Calculated properties

free-standing HfO2 slab (parent phase: antipolar orthorhombic Pbca, orientation: (100), cation layers: 6), 10.0 × 5.2 × 5.0 Å cell setting, each surface with 1 × (2 N in place of 3 O) per 26 Å² cell by HSE06 on r2SCAN+rVV10 geometries (remark: not checked against measurements; the k-mesh can miss a band edge) → mean ionization potential (IP) of the top and bottom surfaces 7.19 eV, mean of the top- and bottom-surface EAs 2.99 eV, theoretical E_gap (counting any surface states) 4.20 eV
unsupported 6-cation-layer (100) slab cleaved from ferroelectric o-ZrO2 (Pca21), c as the polar axis, 1 O removed from each side per 26 Å² cell, 2 F added for every O removed by r2SCAN+rVV10 (remark: not checked against measurements; the k-mesh can miss a band edge) → mean ionization potential (IP) of the top and bottom surfaces 8.30 eV, mean of the top- and bottom-surface EAs 3.71 eV, theoretical E_gap (counting any surface states) 4.59 eV